Simulation summary

DFT-PBEsol gives Cu/Cu(2 ML)/Rh(111) (single adatom, pseudomorphic film) (remark: the added element's arrangement is assumed) a distance to the nearest Cu atom (at the easiest hop's saddle) of 2.29 Å, a height above the clean surface's outermost atom (at the easiest hop's saddle) of 1.68 Å, a Bader charge (at the easiest hop's saddle) of -0.02 e and a magnitude of its Hirshfeld spin moment (at the easiest hop's saddle) of 0.00 μB. r²SCAN+rVV10 predicts that Ti_1 on Cu(111) has a distance to the nearest Cu atom (at its lowest site) of 2.46 Å, a height above the clean surface's outermost atom (at its lowest site) of 1.92 Å, a Bader charge (at its lowest site) of 0.97 e and a magnitude of its Hirshfeld spin moment (at its lowest site) of 1.89 μB. r²SCAN+rVV10 gives a single Co adatom on one layer of pseudomorphic Cu on Ru(0001) (remark: the added element's arrangement is assumed) a distance to the nearest Cu atom (at its lowest site) of 2.35 Å, a height above the clean surface's outermost atom (at its lowest site) of 1.68 Å, a Bader charge (at its lowest site) of 0.14 e, a magnitude of its Hirshfeld spin moment (at its lowest site) of 2.16 μB and an energy in the hcp hollow less that in the fcc hollow of 0.013 eV.